DFT results

According to optB88-vdW//r²SCAN+rVV10, the reaction O-[C5H13O2Si]* + Hf(NMe2)4 → O-Hf(NMe2)3* + [C5H13O2Si]NMe2 (Hf(NMe2)4 = tetrakis(dimethylamido)hafnium) at a full inhibitor layer of trimethoxy(propyl)silane (bound by Si(nPr)(OMe)3 + H* → SiC5H13O2* + CH4O; 2.8 per nm²) on amorphous SiO2 with 4.1 OH per nm² (1.45 nm² cell) (remark: not checked against measurements; one patch of a glass that a learned potential made; the slab has a lower form) has a transition-state energy (relative to the separated reactants) of 1.94 eV, an activation barrier (from the adsorbed state) of 2.88 eV, a reaction energy (from the separated reactants to the adsorbed products) of 0.82 eV and a reaction energy (from the separated reactants to the separated products) of 0.26 eV.